Simulation summary

[LDA (VWN)] NiAl₂ (Fm-3m): density of electronic states g(E) within roughly 0.2 eV on either side of the Fermi level = 0.430 states/eV per atom, average v_F = 8.974 10⁵ m/s
[LDA (VWN)] pyrite iridium oxide: density of electronic states g(E) within roughly 0.4 eV on either side of the Fermi level = 0.613 states/eV per atom
[r2SCAN meta-GGA] ordered CdSe₀.₂Te₀.₈ (I-4m2): hole effective mass (harmonic mean over directions) = 0.221 m_0, Hill-averaged shear modulus G_H = 14.22 GPa, aggregate Young's modulus Y (VRH) = 38.36 GPa, C11 = 65.81 GPa, C12 = 25.04 GPa
[r2SCAN+rVV10] Co₂Pd₂Ni₃ (Cm): net magnetization = 0.98 Bohr magnetons per atom
[HSE03] XeF2 (Fm-3m) (remark: doubtful: a missing or small moment may come from starting with too little spin, or none): density of electronic states g(E) within roughly 0.2 eV on either side of the Fermi level = 1.909 states/eV per atom, average v_F = 1.865 10⁵ m/s
[HSE06 hybrid DFT] Cs2AsGeH (P21/m): calculated band gap E_g = 0.94 eV
[DFT-LDA] CrCo7 (P-6m2) (remark: doubtful): bulk modulus = 270 GPa
[r2SCAN+rVV10] Co₃Sn₂AgIn₂ (R3m): net magnetization = 0.41 Bohr magnetons per atom